Computed values

IrF₆/Ir(100) adsorption system | rev-vdW-DF2 (remark: this method missed its lab check) | E_ads (negative if bound) -2.39 eV | formation energy relative to Ir(s), HF(g) and H₂(g) 3.60 eV
reaction 4 Pt(s) + Si2H6(g) → 2 Pt2Si(s) + 3 H2(g) | RPBE//rev-vdW-DF2 (remark: not checked against measurements) | ΔE_rxn (electronic) -4.37 eV | free energy change of the reaction at 200 °C, 1 bar of each gas -5.34 eV | free energy change of the reaction at 300 °C, 1 bar of each gas -5.51 eV | free energy change of the reaction at 400 °C, 1 bar of each gas -5.69 eV
gas-phase dissociation MoF5(hmds)⁺ → MoF4(hmds)⁺ + F, hmds: bis(trimethylsilyl)amido | ωB97M-V//ωB97X-D3(BJ) (remark: not checked against measurements; the ion is at best metastable) | dissociation energy (T = 0 K) 1.43 eV
α-cristobalite SiO2(101) with 4.9 single silanols per nm², band of the Si-O stretch of OH bonded to Si (mixed with the bend of OH bonded to Si; motion of the slab's own bonds; the higher in wavenumber of 2 such; 2 modes per cell) at the reacting site before the step O-H* + Hf(MeCp)2Me(OMe) → O-Hf(MeCp)2Me* + MeOH, 1.6 nm² cell | PBEsol (remark: not checked against measurements; rough, from few k-points) | per-cell infrared absorption intensity summed over x and y in the surface plane 140 km/mol
the reaction C2* → 2 C* on Al/Co-terminated CoAl(110) | optB88-vdW//rev-vdW-DF2 (remark: not checked against measurements; the program warned about an electronic state) | ΔE_rxn (species adsorbed separately) -0.38 eV
α-germanium, Cr interstitial (Crᵢ), net charge: +1, number of unpaired electrons: 5 | HSE06 (partly with r²SCAN force constants) + T-matrix (remark: not checked against measurements; leaves out scattering by the defect's spin or reorientation) | ν_res, lowest resonant scattering frequency of phonons, sharp or broad, from phase shifts 3.8 THz
hydroxylated alpha-phase Al₂O₃ (0001) with 15.3 × 10¹⁴ bridging OH groups per cm², C atom (in C8H17Cu2N2; bonded to 3 H and C; C-C 1.51 Å) of the adsorbed product of the step O-H* + [Cu(iPr-amd)]2 → O-Cu2(iPr-amd)* + HiPr-amd (iPr-amd = N,N'-diisopropylacetamidinato), coverage 0.73 × 10¹⁴ cm⁻² | HSE06 ΔSCF on r²SCAN+rVV10 geometries (remark: not checked against measurements; the product may have lower forms) | core-level C 1s binding-energy shift (relative to C bonded to 3 H and C in gaseous [Cu(iPr-amd)]2, C-C 1.53 Å) 0.03 eV
clean (001) surface of GaAs in the c(4×4)β structure, reaction NH3(g) → NH2* + H* (dissociative adsorption) at the two atoms of one dimer (bare As and bare As), central member of a block of dimers, supercell area 1.28 nm² | rev-vdW-DF2//r²SCAN+rVV10 (remark: r2SCAN+rVV10 missed its lab check on barriers; other bonds change too) | activation energy of the reverse reaction 0.44 eV
amorphous Ga-Zn oxide (Ga:Zn = 1:1), O atom (neighbours Ga at 1.79 Å (which has 4 O), Zn at 1.94 Å (5 O), Zn at 1.95 Å (4 O)), defect-free, quenched sample 2, 1 eV broadening, energy scale calibrated to ZnO's measured peak | r²SCAN with a full core hole (remark: not checked against measurements; a learned potential made the glass) | absolute height of the 1st of 2 peaks in the oxygen K-edge absorption spectrum 1.13 Mb | maximum cross-section σ_max of O K-edge absorption peak 2 of 2 0.40 Mb
F-covered GaN(0001) having three F atoms for each four uppermost Ga, ligand transfer F* + Hacac → acac* + HF, which hands acac to a top Ga atom (originally bonded to 3 N and 3 F), 1.40 nm^2 surface supercell | r²SCAN+rVV10 (remark: this method missed its lab check on barriers; a higher saddle may lie on the way; other bonds change too; the barrier may be largely the molecule's release from another site; the polar slab has an unscreened field) | activation energy from the adsorbed state 0.41 eV | ETS − E_separated reactants -2.59 eV | energy barrier of the back reaction from the adsorbed products 0.40 eV
polar o-ZrO₂ with 12.5% of the cations replaced by Ce, on a (001) polar-phase template at +2% epitaxial strain, in its own energetically favored orientation, one Zr₂₈Ce₄O₆₄ quasirandom configuration | LDA (remark: not checked against measurements) | shortest lattice parameter of the pseudocubic cell 4.998 Å | second-longest pseudocubic lattice parameter 5.169 Å | max(apc, bpc, cpc) 5.348 Å
magnesium fluoride (P4₂/mnm), rutile type, tensile loading in the [001] direction, transverse and shear stresses relaxed | r2SCAN (remark: past the first instability in r2SCAN) | elastic strain energy per atom under a tensile strain of 20% 164.5 meV per atom | elastic strain energy per atom under a tensile strain of 22.5% 198.5 meV per atom | elastic strain energy per atom under a tensile strain of 25% 233.7 meV per atom | elastic strain energy per atom under a tensile strain of 27.5% 269.6 meV per atom | elastic strain energy per atom under a tensile strain of 30% 305.8 meV per atom | elastic strain energy per atom under a tensile strain of 32.5% 342.0 meV per atom
platinum dialuminide (Fm3̄m), vacancy-mediated migration of Mn, Al-substitutional, in a pair with V_Al, rich limits at Δμi = 0 or zero vacancy formation energy, whichever is reached first, without other compounds | PBEsol on r²SCAN geometries (remark: the same calculation in r2SCAN missed its lab check; diffusion in real samples may be far faster) | activation energy for diffusion including vacancy formation in the platinum-rich limit 2.13 eV | activation energy for diffusion including vacancy formation in the aluminum-rich limit 3.43 eV
Al₂O₃-on-Al₀.₂₅Ga₀.₇₅N heterostructure with (0001) substrate orientation, interstitial H (charge +1; 5.4 Å into the Al0.25Ga0.75N from the interface at the N face (000-1) of Al0.25Ga0.75N; nearest its centre are H at 0.0 Å, N at 1.0 Å and Ga at 1.9 Å) in a stack | PBEsol on HSE06 geometries (remark: atoms' shifts narrowly missed their lab check; one small model of the interface; the glass has partly ordered) | change in Ga 2p binding energy on introducing the defect (initial-state model, 2-atom average at 3.4 Å from the defect centre) 0.38 eV
clean (0001) surface of hexagonal La₂O₃, Si atom (in Cl2HSi; bonded to H and 2 Cl, and to O of the surface) of reacted SiHCl3 (split into Cl2HSi (on La and O) and Cl (on La)), coverage 0.83 × 10¹⁴ cm⁻² | r²SCAN ΔSCF on r²SCAN+rVV10 geometries (remark: not checked against measurements; other products may be lower) | initial-state Si 2p3/2 core-level shift vs. Si bonded to H and 3 Cl in gas-phase SiHCl₃ -1.18 eV
free-standing monolayer 1H-MoSe2 with O in place of one Se of the upper face, sheet cell of 81 atoms, periodically repeated | r²SCAN+rVV10 | net spin magnetisation 0.00 μ_B | radius of the widest straight channel through the sheet (to the nuclei) 1.84 Å | largest displacement of an atom as the defect relaxes 0.25 Å
zinc blende AlN with Sr on 16.7% of the cation sites and Si on 16.7% of the cation sites, stress-free, one quasi-random Al32Sr8Si8N48 cell | PBEsol (remark: not checked against measurements) | lattice constant a 4.522 Å
cubic In₂O₃ (space group Ia-3) in which F replaces 1.04% of the O atoms (4.8×10²⁰ cm⁻³), without spin-orbit coupling, periodic arrangement of neutral dopant atoms, undoped bulk r2SCAN cell dimensions | TASK on r²SCAN geometries (remark: the same calculation in HSE06 missed its lab check) | calculated Δ(EC − EV) of the pristine host with the same density n of jellium-compensated electrons -0.025 eV | shift of the absorption edge to higher energy in the dopant-free host with the same number of extra electrons in jellium 0.746 eV | electron optical mass in the jellium-doped pure host at equal carrier density 0.344 m0 | Drude plasma frequency of the pristine host with the same electron concentration and a uniform compensating background 1.38 eV
amorphous indium gallium zinc oxide with an atomic ratio of In:Ga:Zn = 1:3:2, Zn atom (bonded to 3 O; 3.23 Å from the defect) at interstitial H (charge -1; as a hydroxyl; nearest metals Ga at 2.4 Å, Ga at 2.7 Å, Ga at 2.7 Å, Zn at 2.7 Å and Zn at 2.7 Å) | HSE06 on r²SCAN geometries (remark: such values missed their lab check; a learned potential made the glass; metals trap two of the electrons, and in HSE06 such forms are almost never as stable as charge +1; includes a lasting rearrangement of the glass) | ⁶⁷Zn quadrupole coupling constant (C_Q) 50.1 MHz
splitting of CH₃CH* into CH₃* + CH* on the mixed hafnium/nitrogen-terminated HfN(100) surface | harmonic transition-state theory on rev-vdW-DF2 (remark: this method missed its lab check on barriers) | log10 kf(200 °C) in s⁻¹ -5.4 | log10 kf(300 °C) in s⁻¹ -2.2 | log10 kf(400 °C) in s⁻¹ 0.0 | 300 °C reverse rate constant per site at unit coverages, log10(k/s⁻¹) -1.7
non-crystalline Ga-Zn oxide of metal composition Ga:Zn = 1:5, Zn atom (with a share of the trapped electrons; neighbours O at 1.96 and 1.98 Å; nearest metal Zn at 2.35 Å; 3.87 Å from the defect) at interstitial H (charge -1; as a hydroxyl; nearest metals Zn at 2.4 Å, Zn at 2.5 Å, Zn at 2.6 Å, Zn at 2.6 Å and Zn at 2.8 Å) | r2SCAN (remark: such values missed their lab check; a learned potential made the glass; it may ionize in a larger cell; metals trap two of the electrons, and in HSE06 such forms are almost never as stable as charge +1; includes a lasting rearrangement of the glass) | ⁶⁷Zn quadrupole coupling constant (C_Q) 42.4 MHz | ηQ 0.21
monoclinic ZrO2 (P21/c), Al on Zr's site next to N on O's site, charge -1, spin 1/2, on the O site with 3 Zr at a mean 2.09 Å, about C1 symmetry, nucleus: Zr with 6 O at 2.05 to 2.31 Å and 1 N at 2.22 Å, 2.22 Å from the atom with the most spin | HSE06 (remark: this charge is never the stable one) | quadrupolar coupling constant of ⁹¹Zr -24.8 MHz | quadrupolar asymmetry parameter ηQ 0.85 | N↑ − N↓ in the atom's Voronoi cell -0.007 electrons | integrated s spin density inside the atomic PAW sphere -0.003 electrons | atomic d spin population ρd (PAW sphere) -0.008 electrons | f-orbital spin population in the atom's PAW sphere 0.001 electrons
(100) surface of AgCl, reaction Ag* + Cl* + CO(g) → Ag vacancy + AgCl(CO)(g) at a top Ag atom (originally bonded to 4 Cl), 1.81 nm^2 surface supercell | ωB97M-V//r²SCAN+rVV10 (remark: not checked against measurements; the whole slab distorted, so it may not be the real surface) | overall reaction energy, normalized per atom removed 2.16 eV
tantalum monocarbide (Fm3̄m), Re at the Ta position (Re_Ta) | optB86b-vdW on r²SCAN geometries (remark: not checked against measurements) | solution energy of Re relative to bulk Re and bulk Ta 2.86 eV